DFT results

p(2×2)-reconstructed Si(100) (initially bare, buckled dimers) after an uptake of 10.2 Cl atoms nm⁻², one impact of a neutral 35 eV Ar atom, incident along the normal, aimed at a point 0.1 Å from the middle of the widest gap between the top atoms, on a line that passes 0.29 Å from Cl 1.1 Å below the top and 0.60 Å from Si 3.0 Å below the top, slab at 0 K, depths below the host's highest atom, negative above it / r²SCAN molecular dynamics (remark: one trajectory, not a mean) / E$_{kin}$,slab(t = 1 fs): 0.00 eV / E$_{kin}$,slab(t = 6 fs): 0.00 eV / E$_{kin}$,slab(t = 11 fs): 0.01 eV / E$_{kin}$,slab(t = 16.3 fs): 0.52 eV / E$_{kin}$,slab(t = 21.5 fs): 6.99 eV / E$_{kin}$,slab(t = 24.8 fs): 16.22 eV
fluorinated monoclinic HfO$_{2}$(-111) surface with 18.3 F atoms per nm², one impact of a neutral 25 eV Br atom, incident along the normal, on a line that passes 1.14 Å from F 1.0 Å above the top and 1.30 Å from Hf 0.5 Å below the top, slab at 0 K, depths below the host's highest atom, negative above it / r²SCAN molecular dynamics (remark: one trajectory, not a mean) / E$_{kin}$,slab(t = 323.3 fs): 7.86 eV / E$_{kin}$,slab(t = 365.3 fs): 8.29 eV
clean Si$_{0.5}$Ge$_{0.5}$(100) p(2x2) slab with tilted dimers, one impact of a neutral 50 eV Ar atom, incident along the normal, aimed at a point 0.1 Å from the highest Si atom, on a line that passes 0.10 Å from Si 0.9 Å below the top and 1.97 Å from Ge 3.1 Å below the top, slab at 0 K, depths below the host's highest atom, negative above it / r²SCAN molecular dynamics (remark: one trajectory, not a mean) / E$_{kin}$,slab(t = 0.8 fs): 0.00 eV / E$_{kin}$,slab(t = 5 fs): 0.00 eV / E$_{kin}$,slab(t = 9.2 fs): 0.00 eV / E$_{kin}$,slab(t = 13.4 fs): 0.02 eV / E$_{kin}$,slab(t = 17.9 fs): 2.02 eV / E$_{kin}$,slab(t = 20.1 fs): 11.76 eV